DFT results

[RPBE] Be17 Ta2 (0001) surface (space group R3̄m, no. 166): energy of hydrogen adsorption with the revised Perdew–Burke–Ernzerhof (RPBE) functional = -0.66 eV, energy of sulfur adsorption with the revised Perdew–Burke–Ernzerhof (RPBE) functional = -2.84 eV, RPBE adsorption energy of H relative to that of S = 2.18 eV
[RPBE] Zn2TeSe (space group R3m), (11-20) surface (remark: relaxed again to a volume 11% larger than its try's): energy of hydrogen adsorption with the revised Perdew–Burke–Ernzerhof (RPBE) functional = 1.59 eV